Calculated properties

LDA run on Mg2Ag3In (space group No. 65), (010)-oriented surface, t_film = 20.8 Å finished: workfunction = 4.30 eV
r2SCAN run on CaMg2Rh (space group No. 62), (010)-oriented surface, t_film = 3.9 Å finished: workfunction = 3.24 eV
HSE06 run on BaMgCu2 (space group No. 166), (11-20)-oriented surface, t_film = 4.5 Å finished: workfunction = 2.94 eV
r2SCAN run on Rb3As2 (space group C2/c), (110) surface, 6.3 Å film finished: workfunction = 1.82 eV
HSE12s run on Ba2CaCu2ZnO6 (space group No. 123), (101)-oriented surface, t_film = 7.3 Å finished: workfunction = 4.04 eV
r2SCAN run on ZrSnSe4, neutral point defect V_Se (site 1 of 3) in a sheet, 36-atom supercell (remark: doubtful) finished: workfunction = 5.12 eV
PBEsol run on La4GeP2 (space group No. 63), (110)-oriented surface, t_film = 8.1 Å finished: workfunction = 2.43 eV
HSE06 run on La5Cu4Zn (space group No. 123), (101)-oriented surface, t_film = 14.1 Å finished: workfunction = 3.22 eV
HISS run on ScRhCuSi2 (space group No. 119), (100)-oriented surface, t_film = 7.7 Å finished: workfunction = 4.24 eV
PBEsol run on PtNi4Cu4 (space group No. 139), (100)-oriented surface, t_film = 15.2 Å finished: workfunction = 4.59 eV
PBEsol run on MoIr3Al2 (space group P4/mmm), (110) surface, 10.2 Å film finished: workfunction = 4.91 eV
vdW-DF3-opt2 run on TaWMo2C4 (space group No. 156), (11-20)-oriented surface, t_film = 7.3 Å finished: workfunction = 4.64 eV
r2SCAN run on LaAg2Sn2 (space group No. 139), (100)-oriented surface, t_film = 9.0 Å finished: workfunction = 3.83 eV
HSE06 run on Zn2In3 (space group P4/mbm), (101) surface, 12.6 Å film finished: workfunction = 4.00 eV
vdW-DF2 run on Ba5Ca (space group No. 123), (110)-oriented surface, t_film = 10.3 Å finished: workfunction = 2.75 eV
HSE06 run on V5Ru2 (space group No. 12), (100)-oriented surface, t_film = 13.9 Å finished: workfunction = 3.98 eV